Simulation summary

Compound; System; Method; Remark; Result
O-vacancy defect near the interface of an amorphous La2O3 film on amorphous HfO2; interface 1, depth 1.3 Å into a-HfO2, CN(Hf) = 3, CN(La) = 1; r2SCAN; "one site in one model; a metastable level in HSE06; the glass itself may hold the carrier; a nearby site is lower; a lower state of another sort isn't counted; includes a wider rearrangement of the stack; the same calculation in HSE06 missed its lab check"; Et − Ev (+1/0), a-La2O3 2.75 eV
gas-phase dissociative ionization e⁻ + ZnMe(OAc) → Zn(OAc)⁺ + CH3 + 2 e⁻; -; CCSD(T)//ωB97X-D3(BJ); not checked against measurements; Eth (thermochemical, 0 K) 11.14 eV